formula  space group  system  method  remark  top zone-centre optical mode [cm-1]
KSrHf2O6  #123  -  HSE  without LO-TO splitting  777
RbPCl3F  P1  on the lattice of RbAsCl3F  GGA-PBEsol  without LO-TO splitting  765
Cd3WN4  #121  -  r²SCAN  without LO-TO splitting  886
Zr6Ti4MgAg  I4/mmm  -  PET-MAD-S 1.6 (machine-learned potential)  doubtful: it relaxed to a cell whose proportions differ from the given one's by over 8%; without LO-TO splitting  261
In5PAs2Sb2  #44  shear strain of +1.2% between the [100] and [001] directions  r²SCAN  without LO-TO splitting  307
La3Sb2Te  #164  -  GGA-PBEsol  without LO-TO splitting  148
cubic Hf3N4  I-43d  +3% uniaxial strain along [110], other dimensions held  r²SCAN  without LO-TO splitting  695
YAl3C3  #194  -  GGA-PBEsol  without LO-TO splitting  799
AsF3  Pna21  -  HSE06+D3(BJ)  without LO-TO splitting  725
ScZrN  P-6m2  -1.5% biaxial strain in the (11-20) plane  r²SCAN  without LO-TO splitting  560
TaNb6Au  #200  -  GGA-PBEsol  without LO-TO splitting  258
Al3SbAs2  I-4m2  -  GGA-PBEsol  without LO-TO splitting  365
K2NaLiSSe  #25  (100) biaxial strain, ε = +0.5%  r²SCAN+D3(BJ)  without LO-TO splitting  309
Al3NbO7  #63  -  r²SCAN  without LO-TO splitting  1115
In4P2AsSb  #156  (0001) biaxial strain, ε = -2%  GFN1-xTB (tight binding)  without LO-TO splitting  344
ZnIn6SnN8  #111  -  r²SCAN  without LO-TO splitting  632